Calculated properties

Crystal  Space group  System  Functional  Result
Hf0.619Cr0.381Se2  P-3m1  random alloy  r²SCAN+rVV10  average sphere-integrated spin moment magnitude per Cr atom 2.76 μ_B; average sphere-integrated spin moment magnitude per Se atom 0.08 μ_B
Cu₂Hg₀.₇₅Fe₀.₂₅SiS₄  Pmn2₁, #31  statistically disordered mixed crystal  DFT (r2SCAN)  average sphere-integrated spin moment magnitude per Fe atom 3.25 μ_B
BaZr0.5Nb0.5O3  Pm-3m  random alloy  DFT (r2SCAN)  average sphere-integrated spin moment magnitude per Nb atom 0.17 μ_B
Sr3V0.75Ti1.25O7  I4/mmm  random alloy  r²SCAN+U  average sphere-integrated spin moment magnitude per V atom 0.75 μ_B